Computed values

1. (111) surface of TiN with a full NH overlayer where the next nitrogen layer would lie, surface N atom (bonded to 3 Ti; accepting an H bond from N; 0.1 Å above the adsorbate-free surface's top heavy atom) beside reacted NF3 (split into F2HN (with H from the slab, with no bond to the surface) and F (on Ti)), θ = 1.08 nm⁻²: r2SCAN+rVV10 (remark: an idealized termination; other products may be lower) shortest bond length N-Ti 1.85 Å, longest bond length N-Ti 1.96 Å, hydrogen-bond length from H to its acceptor (accepted from N) 1.94 Å